First-principles data

We ran r2SCAN on Al$_{3}$Os$_{2}$ (space group I4/mmm) and found that its net magnetization is 0.00 Bohr magnetons per atom.

When V$_{5}$Na$_{3}$O$_{12}$ (space group Ia$\bar{3}$d) is calculated with r²SCAN+U, the net magnetization is 0.20 Bohr magnetons per atom.

We ran r²SCAN+rVV10 on Mg2SnS2Cl4 (space group P-3m1) and found that its net magnetization is 0.00 Bohr magnetons per atom.

When Mg2VO3 (space group P-3m1) is calculated with r²SCAN+U, the net magnetization is 0.00 Bohr magnetons per atom.

When TiLiB$_{4}$ (space group P6/mmm) is calculated with r2SCAN, the net magnetization is 0.00 Bohr magnetons per atom.

We ran r²SCAN+U+rVV10 on α-V$_{2}$O$_{5}$ (space group Pmmn) and found that its net magnetization is 0.00 Bohr magnetons per atom.

When Cu$_{2}$YCaO$_{4}$ (space group I4/mmm) is calculated with r2SCAN, the net magnetization is 0.00 Bohr magnetons per atom.

We ran r2SCAN on HfMoB4 (space group P6/mmm) and found that its net magnetization is 0.00 Bohr magnetons per atom.

When chalcopyrite GaInP$_{2}$ is calculated with r²SCAN+rVV10, the net magnetization is 0.00 Bohr magnetons per atom.

When In$_{4}$LiSe$_{5}$ (space group P$\bar{3}$m1) is calculated with r2SCAN, the net magnetization is 0.00 Bohr magnetons per atom.

We ran r2SCAN on Mn$_{3}$NiN$_{4}$ (space group I4/mmm) and found that its net magnetization is 0.00 Bohr magnetons per atom.

We ran r2SCAN on SnAl$_{2}$ZnP$_{4}$ (space group I$\bar{4}$) and found that its net magnetization is 0.00 Bohr magnetons per atom.

We ran r²SCAN+U on CuBa$_{2}$O$_{3}$ (space group Immm) and found that its net magnetization is 0.00 Bohr magnetons per atom.

When Ti$_{7}$Mg$_{14}$O$_{12}$N$_{9}$ (space group P3m1) is calculated with r2SCAN, the net magnetization is 0.00 Bohr magnetons per atom.

When TiZr$_{2}$Lu$_{5}$N$_{8}$ (space group C2/m) is calculated with r2SCAN, the net magnetization is 0.00 Bohr magnetons per atom.

When PrBO$_{3}$ (space group P$\bar{1}$) is calculated with HSE06 (remark: 4f moments left out), the net magnetization is 0.00 Bohr magnetons per atom.